At the r2SCAN+rVV10 level, the reaction O-[C4H12NSi]* + Mo(NtBu)2(NMe2)2 → O-Mo(NtBu)2(NMe2)* + [C4H12NSi]NMe2 (Mo(NtBu)2(NMe2)2 = bis(tert-butylimido)bis(dimethylamido)molybdenum) at a full inhibitor layer of bis(dimethylamino)dimethylsilane (bound by SiMe2(NMe2)2 + H* → SiC4H12N* + C2H7N; 2.1 per nm²), less one molecule per cell, on amorphous SiO₂ film surface with an areal OH density of 4.1/nm² (1.45 nm² cell) (remark: one patch of a glass that a learned potential made; the reference layer relaxed to a lower form; the slab has a lower form) shows a reacting Si-N distance at the transition state of 2.34 Å, a reacting Mo-O distance at the transition state of 3.12 Å, a reacting Si-O distance at the transition state of 1.74 Å and a reacting Mo-N distance at the transition state of 2.14 Å.